When a F–C defect pair (FO–CO) in HfZrO$_{4}$ in Pc (polar orthorhombic phase, Hf and Zr in alternate (001) planes, charge 0, spin 1/2, on the O site with 1 Hf and 2 Zr at a mean 2.11 Å and the O site with 2 Hf and 2 Zr at a mean 2.19 Å, about C1 symmetry, nucleus: Zr with 6 O at 2.04 to 2.32 Å and 1 C at 2.22 Å, 2.22 Å from the atom with the most spin) is calculated with r2SCAN on HSE06 geometries (remark: this charge is never the stable one), the ⁹¹Zr quadrupole coupling constant C$_{Q}$ is -19.5 MHz and the spin density integrated over the atom's Voronoi cell is 0.060 electrons. We ran HSE06 on a H–Sc defect pair (H$_\text{i}$–Sc$_\text{Zr}$) in monoclinic ZrO$_{2}$ in P2$_{1}$/c (charge -1, spin 1/2, about C1 symmetry, nucleus: Zr with 7 O at 2.13 to 2.26 Å, with the most spin) (remark: not checked against measurements; this charge is never the stable one) and found that its ⁹¹Zr quadrupole coupling constant C$_{Q}$ is -28.4 MHz and its electric field gradient asymmetry parameter is 0.73.